formula, space group, functional, shear modulus (Hill average) [GPa], Young's modulus (Hill average) [GPa], elastic constant C11 [GPa], elastic constant C12 [GPa], elastic constant C44 [GPa], Poisson's ratio (Hill average)
SnRh₃, "Pm-3m, no. 221", PET-OMAD-S (machine-learned potential), 91.37, 240.7, 295.4, 181.9, 125.7, 0.317